Simulation summary

[SevenNet-l3i5 (machine-learned potential)] zinc disulfate (P-1): V/N = 14.1 Å3/atom
[r2SCAN] AlTi₄C₂N₃ (R3m): calculated band gap Eg = 0.00 eV
[BEEF-vdW] carbon (R-3m), +1.2% [1-100]/[11-20] shear strain: calculated band gap Eg = 0.00 eV; vs experiment: unstrained C (phase not stated): band gap 5.47 eV (indirect)
[HSE06] WCa₂SrN₄ (Pmn2₁): onset energy of strong light absorption (abs. coeff. 10/μm) = 4.392 eV, reflectivity R(λ = 589 nm) = 14.30 %, index of refraction at 589 nm = 2.216, k at 589 nm = 0.000, index of refraction at 193 nm = 2.195, k at 193 nm = 1.131
[r2SCAN] Co2PtGa3 (P4/mmm), on the lattice of Ru2PtGa3: net magnetization = 0.31 μB per atom
[PBEsol] Hf₆NO (R-3): C33 = 261.4 GPa, C44 = 98.84 GPa, Voigt-Reuss-Hill Poisson ratio ν_VRH = 0.271, longitudinal sound velocity vl (polycrystalline) = 4.492 km/s, isotropic aggregate VS = 2.516 km/s, elastic Debye temperature θD = 325.2 K
[EAM (force field)] MoWTa₆ (Fmmm): V/N = 17.3 Å3/atom
[r²SCAN+rVV10] SnVMoS6 (P3m1), at 2 GPa: net magnetization = 0.12 μB per atom